Computed values

TaMoSe3Te (space group P3m1, trigonal) | LDA | density of states within about 0.2 eV of the Fermi energy: 0.574 states/eV per atom